Calculated properties

Calculations on a (001) slab of HfGa2-type TiAl<sub>2</sub> (12.1 Å slab) with PET-OMat-S (machine-learned potential) yield a surface formation energy of 1.54 J/m^2.